| formula | theory | dNN(Mo–O) [Å] | dNN(Fe–O) [Å] |
|---|---|---|---|
| beta-FeMoO4 | r2SCAN+U | 1.74 | 2.05 |